{"formula": "trigonal TiTe2(0001) on top of cubic Sc2O3(110)", "xc": "r2SCAN+rVV10", "shortest interatomic distance across the interface [Å]": 3.03, "dipole potential step across the interface [eV]": 0.24}